one Cl atom on free-standing graphene with a divacancy, at the transition state for passing through
functional: r²SCAN+rVV10
remark: bonds of the sheet break open; within the noise
harmonic wavenumber of the guest with the sheet held still (3rd highest mode, negative if imaginary): -69 cm-1

lone CH<sub>4</sub> molecule on free-standing 2D h-BN with an 16-atom vacancy of four rings in a pyrene arrangement, the pore rim of 10 atoms each carrying one H, through-sheet diffusion saddle point, relaxed defect differs above and below, one side chosen as upper
functional: r²SCAN+rVV10
remark: the top lies outside the opening, and another way may avoid it; within the noise
harmonic wavenumber of the guest with the sheet held still (10th highest mode): 93 cm-1
harmonic wavenumber of the guest with the sheet held still (11th highest mode): 57 cm-1
harmonic wavenumber of the guest with the sheet held still (12th highest mode, negative if imaginary): -13 cm-1
harmonic wavenumber of the guest with the sheet held still (13th highest mode, negative if imaginary): -45 cm-1
harmonic wavenumber of the guest with the sheet held still (14th highest mode, negative if imaginary): -89 cm-1

one N atom on free-standing graphene with a divacancy whose 4 rim atoms each carry one H, at its landing spot on the sheet
functional: r²SCAN+rVV10
remark: an electronic state is unsure
harmonic wavenumber of the guest with the sheet held still (highest mode): 826 cm-1
harmonic wavenumber of the guest with the sheet held still (2nd highest mode): 707 cm-1
harmonic wavenumber of the guest with the sheet held still (3rd highest mode): 372 cm-1

one He atom on free-standing monolayer 1H-MoS2 with a vacancy of one Mo and all its six S neighbours, at the saddle point for passage through the sheet
functional: r²SCAN+rVV10
harmonic wavenumber of the guest with the sheet held still (highest mode): 231 cm-1
harmonic wavenumber of the guest with the sheet held still (2nd highest mode): 223 cm-1

single S atom on pristine freestanding graphene, at the saddle point for passage through the sheet
functional: r²SCAN+rVV10
remark: bonds of the sheet break open
harmonic wavenumber of the guest with the sheet held still (highest mode): 676 cm-1
harmonic wavenumber of the guest with the sheet held still (2nd highest mode): 516 cm-1